DFT results

Q: What does rev-vdW-DF2 give for the reaction CH3C(CH)CH2* → CH3CCH2* + CH* on Al/Cu-terminated η2-CuAl(001) (axes b < c < a)?
A: The C···C distance in the TS, breaking bond is 2.20 Å, the magnitude of the TS imaginary frequency with the slab atoms held fixed is 384 1/cm, the q_ads(TS), net Bader charge is -2.59 e and the ZPE correction to Ea,fwd is -0.10 eV.

Task: estimate the rev-vdW-DF2 result for the decomposition of *CHCC to *CH and *C2 over ScSi(010) terminated by both Sc and Si (lattice constants c < a < b).
Answer: C···C distance in the TS, breaking bond 2.10 Å, magnitude of the TS imaginary frequency with the slab atoms held fixed 316 1/cm, q_ads(TS), net Bader charge -3.20 e and ZPE correction to Ea,fwd -0.07 eV